DFT results

TiMoTaC3 [P3m1], at 16 GPa by HSE → calculated band gap 0.00 eV
BaZnInGa2 [Imm2, no. 44] by PET-OMAD-S (machine-learned potential) → volume 23.0 Å³/atom